Simulation summary

Crystal & Symmetry & Case & Method & Result \\
\hline
Mg$_3$O$_7$Zn$_4$ & Imm2 & - & PBEsol & calculated widest DOS gap near the Fermi level E$_F$ 1.546 eV; calculated E$_{LUMO}$ − E$_{HOMO}$ 1.546 eV \\
ordered Si$_{0.5}$Ge$_{0.5}$O$_2$ & Cmmm & - & PBEsol & calculated band gap E$_g$ 3.04 eV \\
WGeSi & Fmm2 & Ga substituting for Si (site 2 of 3), 1 in 12 & SevenNet-l3i5 (machine-learned potential) & ΔE$_{sub}$ 0.44 eV \\
InSTi$_2$ & R$\bar{3}$m & Zr$_\text{Ti}$ center, 1 in 14 & r²SCAN & average DOS within approximately ±0.4 eV of the Fermi level 0.787 states/eV per atom \\
SrNi2Ga2 & - & (001) film, about 9 Å thick (on the ordered crystal's own axes) & HSE06 & work function φ 3.38 eV \\
Ta10Nb & - & (001) film, about 7 Å thick ({510} on the underlying cubic axes) & HSE06 & work function φ 3.81 eV \\
AuBi$_2$Y & P4/mmm & neutral Au$_\text{Bi}$ center, 32-atom cell & r²SCAN & mean radial shift ⟨Δr⟩ of the defect's first neighbours (negative if inward) -0.125 Å; greatest distance moved by any host atom 0.318 Å \\
Zr3MoRh2 & P-3m1 & - & PBEsol & average DOS within approximately ±0.4 eV of the Fermi level 0.585 states/eV per atom \\
Ba$_6$F$_2$NO$_3$ (010) surface & C2/m & 5.9 Å film & vdW-DF3-opt2 & work function φ 2.30 eV \\
Ir$_2$RuW$_3$ (101) surface & P4/mmm & 10.7 Å film & HISS & average DOS within approximately ±0.2 eV of the Fermi level 0.624 states/eV per atom \\
Au$_6$InSc$_2$ (010) surface & C2/m & 15.0 Å film & PBEsol & surface energy per unit area 1.17 J/m^2 \\
Ag & - & (311)-oriented film, about 10 Å thick & PBEsol & average DOS within approximately ±0.2 eV of the Fermi level 0.281 states/eV per atom \\